According to DFT-PBEsol, He_i at the 1/2⟨110⟩ 60° dislocation in Cu (copper) (space group Fm-3m, cubic) (1/2⟨110⟩(111) slip system, dislocation line along ⟨110⟩, one defect every 7.6 Å along the dislocation) has a nearest-neighbor distance of He in the bulk of 1.80 Å and a Lowdin charge of He, bulk of 0.08 e.